Y-Sc-Pd compound YSc2Pd3 [P4/mmm], (110) surface, film thickness 4.7 Å by r²SCAN+D3(BJ) → DOS within ~0.2 eV of EF 0.746 states/eV per atom